DFT results

* MgLaSc2Pd4 [R-3m], (11-20) surface, 9.1 Å film: HSE06 computed band gap 0.00 eV
* MnPt7Si2 [I4/mmm], (1 0 0) slab, 7.9 Å film: HSE06 (remark: not the ground state) computed band gap 0.00 eV